DFT results

Task: estimate the r²SCAN result for Ba8SrAu4 [C2/m] (remark: metallic, and in good metals electrons carry most of the heat).
Answer: B/G 2.18, vl 2.13 km/s, vt 1.13 km/s, mean sound speed 1.27 km/s, T_Debye 102 K and κ_min 0.18 W/m-K

Task: estimate the r²SCAN result for LaIr2GaP [P4/nmm] (remark: metallic, and in good metals electrons carry most of the heat).
Answer: B/G 3.17, vl 4.56 km/s, vt 2.15 km/s, mean sound speed 2.42 km/s, T_Debye 276 K and κ_min 0.73 W/m-K

Q: What does r²SCAN give for ZrTa3Co2 [Fmm2] (remark: metallic, and in good metals electrons carry most of the heat)?
A: The B/G is 3.50, the vl is 4.64 km/s, the vt is 2.11 km/s, the mean sound speed is 2.38 km/s, the T_Debye is 282 K and the κ_min is 0.78 W/m-K.

Task: estimate the r²SCAN result for BaCO3 [R3m].
Answer: B/G 2.01, vl 4.21 km/s, vt 2.30 km/s, mean sound speed 2.57 km/s, T_Debye 310 K and κ_min 0.81 W/m-K

Q: What does r²SCAN give for Ti4PdAu [P4/mmm] (remark: metallic, and in good metals electrons carry most of the heat)?
A: The B/G is 2.72, the vl is 5.15 km/s, the vt is 2.56 km/s, the mean sound speed is 2.87 km/s, the T_Debye is 336 K and the κ_min is 0.88 W/m-K.

Q: What does r²SCAN give for Ag6TiF12 [R-3] (remark: metallic, and in good metals electrons carry most of the heat)?
A: The B/G is 6.72, the vl is 3.67 km/s, the vt is 1.29 km/s, the mean sound speed is 1.47 km/s, the T_Debye is 178 K and the κ_min is 0.58 W/m-K.

Task: estimate the r²SCAN result for Mg3Ni2PtIn3 [P-62m] (remark: metallic, and in good metals electrons carry most of the heat).
Answer: B/G 2.32, vl 4.22 km/s, vt 2.21 km/s, mean sound speed 2.47 km/s, T_Debye 284 K and κ_min 0.72 W/m-K

Q: What does r2SCAN+rVV10 give for Na5H29I2O24 [P-1]?
A: The B/G is 2.65, the vl is 3.92 km/s, the vt is 1.96 km/s, the mean sound speed is 2.20 km/s, the T_Debye is 311 K and the κ_min is 0.98 W/m-K.

Task: estimate the r²SCAN result for Ca2ZnRhO6 [P21/c].
Answer: B/G 2.47, vl 6.80 km/s, vt 3.49 km/s, mean sound speed 3.91 km/s, T_Debye 516 K and κ_min 1.5 W/m-K

Task: estimate the r²SCAN result for TiCrPd6 [P4/mmm] (remark: metallic, and in good metals electrons carry most of the heat).
Answer: B/G 2.68, vl 5.03 km/s, vt 2.51 km/s, mean sound speed 2.82 km/s, T_Debye 341 K and κ_min 0.93 W/m-K

Task: estimate the r²SCAN result for rhombohedral CdUO4.
Answer: B/G 3.40, vl 5.09 km/s, vt 2.34 km/s, mean sound speed 2.64 km/s, T_Debye 338 K and κ_min 1.0 W/m-K

Task: estimate the r2SCAN+rVV10 result for C11H17N3O3 [Pc].
Answer: B/G 2.33, vl 4.00 km/s, vt 2.09 km/s, mean sound speed 2.34 km/s, T_Debye 349 K and κ_min 1.1 W/m-K

Task: estimate the r²SCAN result for SrPd2InGe [P4/nmm] (remark: metallic, and in good metals electrons carry most of the heat).
Answer: B/G 3.38, vl 3.95 km/s, vt 1.82 km/s, mean sound speed 2.05 km/s, T_Debye 220 K and κ_min 0.55 W/m-K

Q: What does r2SCAN+rVV10 give for Eu3Ga2As4 [C2/c]?
A: The B/G is 1.74, the vl is 3.77 km/s, the vt is 2.15 km/s, the mean sound speed is 2.39 km/s, the T_Debye is 243 K and the κ_min is 0.52 W/m-K.

Q: What does r²SCAN give for NiCo3As3S5 [R3] (remark: metallic, and in good metals electrons carry most of the heat)?
A: The B/G is 1.50, the vl is 6.30 km/s, the vt is 3.74 km/s, the mean sound speed is 4.15 km/s, the T_Debye is 506 K and the κ_min is 1.3 W/m-K.

Task: estimate the r²SCAN result for Na2PdH4 [I4/mmm].
Answer: B/G 1.88, vl 3.77 km/s, vt 2.10 km/s, mean sound speed 2.34 km/s, T_Debye 297 K and κ_min 0.81 W/m-K